Crystal; Space group; Functional; Cell volume per atom [Å^3/atom]
monoclinic NaLa2AgTe4; P2/m; B3LYP; 35.2